Calculated properties

Co3PtNi2 [P2/m], under uniaxial strain of +1.5% in the [010] direction by DFT (PBEsol) -> first-shell Co bond distance (max.) 2.583 angstrom, ⟨ε⊥⟩ -0.396 %
Fe2P2N3Br3 [P1] by DFT (PBEsol) -> magnetic moment 0.00 μB/atom
Ca2CoPdZn [Imm2], using the Ca2IrPdZn cell parameters by optPBE-vdW -> magnetic moment 0.02 μB/atom
ZrNbPt12Sb2 [I4/mmm] by HSE06 hybrid DFT -> electronic DOS in a window of about ±0.4 eV centered on the Fermi energy 0.442 states/eV per atom
Nb5Cr2 [R-3m], using the Nb5Mo2 cell parameters by r2SCAN meta-GGA -> avg. NN distance rNN 2.697 angstrom, mean bond length between the Cr site and its 8 nearest neighbours 2.767 angstrom
Ba2OTe [P4/nmm], ε_biax = -3% in the (001) plane, all other strains zero by r2SCAN meta-GGA -> absorption edge at α = 10 μm⁻¹ 3.231 eV, reflectivity at 589 nm 18.32 %, RI at 589 nm 2.496, extinction coefficient κ (λ = 589 nm) 0.006, RI at 193 nm 2.162, extinction coefficient κ (λ = 193 nm) 1.641
ordered Ta0.5Nb0.5N [Imm2] by vdW-DF2 -> volume per atom 11.6 Å³ per atom
FePd8Cu2 [C2/m], +2% biaxial strain in the (001) plane by DFT (PBEsol) -> cell parameter a 13.90 angstrom, b lattice parameter 3.923 angstrom, c 5.917 angstrom, ρ 11.06 g/cm³, avg. NN distance rNN 2.624 angstrom, shortest Fe–X distance (X in the first shell) 2.634 angstrom
calcium titanate [P4/mbm] by r2SCAN meta-GGA -> ΔHf -3.47 eV/atom; vs experiment: CaTiO3 (Pnma): formation enthalpy -1660.6 kJ/mol, or -3.4422 eV/atom (298 K)
VPt4Se8Te2 [P3m1] by DFT-LDA -> electronic DOS in a window of about ±0.4 eV centered on the Fermi energy 0.445 states/eV per atom, spin polarization near the Fermi level 33.82 %, highest spin magnetic moment among all atomic sites 1.434 μB
ordered Cd0.375Zn0.625Se0.5Te0.5 [R3m], under uniaxial strain of -1.5% in the [0001] direction by Stillinger-Weber (force field) -> volume per atom 27.1 Å³ per atom
C2H18CdN2O12S2 [P-1], +1.6% (001) biaxial strain by DD-RSH-CAM -> calculated minimum direct band gap 9.943 eV
CaTiCl5 [C2/c] by HSE06 hybrid DFT (remark: doubtful: it includes the strain energy of another functional's geometry) -> ΔHf -2.12 eV/atom
Co6PdNi [Pmm2] by DFT (PBEsol) -> volume per atom 11.0 Å³ per atom
FePTe [P2_1/c] by WC -> calculated minimum direct band gap 0.984 eV
Cr4ZrSe8 [P-3m1], no spin by r2SCAN-L (remark: doubtful: it includes the strain energy of another functional's geometry) -> total energy with respect to the ferromagnetically initialized calculation 1234 meV per Cr atom
Ti2HfIr2CoAl2 [P-4m2] by r2SCAN meta-GGA -> C33 210.4 GPa, C44 116.7 GPa, isotropic Poisson ratio (VRH) 0.323, longitudinal acoustic velocity (polycrystalline average) 5.189 km/s, vt (polycrystal) 2.653 km/s, elastic-constant Debye temperature TD 360.3 K
BaIn4As2 [C2/m] by PET-OMat-S (machine-learned potential) -> volume per atom 29.4 Å³ per atom
Pt5Sn2 [P4/mmm], under uniaxial strain of +2% in the [110] direction by PET-OMat-S (machine-learned potential) -> strain-induced change in total energy 3.550 meV atom⁻¹, applied uniaxial stress (σ > 0 for tension) 2.955 GPa
L10 PtFe [P4/mmm] by PBEsol+DMFT (remark: not the ground state) -> largest persistent d-electron local moment in the paramagnet 2.533 μB, max. d-shell μ_inst 2.783 μB
PbZnTe2 [R-3m], at 1.5 GPa by DFT (PBEsol) -> volume per atom 26.7 Å³ per atom
NbCo4Ti5 [P4/mmm], at 3 GPa by r2SCAN meta-GGA -> electronic DOS in a window of about ±0.2 eV centered on the Fermi energy 0.676 states/eV per atom, spin polarization near the Fermi level 34.02 %, highest spin magnetic moment among all atomic sites 1.339 μB
Ti2RuSi2 [P4/mbm], under uniaxial strain of -0.8% in the [100] direction by HLE17 -> electronic DOS in a window of about ±0.2 eV centered on the Fermi energy 0.650 states/eV per atom
Ce3Ni2B2N3 [I4/mmm], ε_biax = +1% in the (001) plane, all other strains zero by HSE06 hybrid DFT -> electronic DOS in a window of about ±0.2 eV centered on the Fermi energy 0.548 states/eV per atom